{"formula": "Li2SO4·H2O", "sg": "P21", "xc": "HSE", "optical dielectric constant": 2.15, "refractive index": 1.47, "Δn": 0.031, "sub-bandgap reflectance": 0.036, "α_e [Å³ per formula unit]": 6.78, "experiment": "refractive index 1.4768 (monoclinic, at 589 nm, middle principal value), size of the birefringence 0.025 (single crystal, at 532 nm)"}
{"formula": "BaCu2SnSeS3", "sg": "P1", "xc": "r²SCAN+rVV10 and r²SCAN", "average LO phonon energy [meV]": 23}